As measured, Ni3Si (Pm-3m) has a formation enthalpy of -149.1 kJ/mol (298 K). Calculations on Ni3Si (Pm-3m) with vdW-DF2 yield a ΔEf of -0.23 eV atom⁻¹.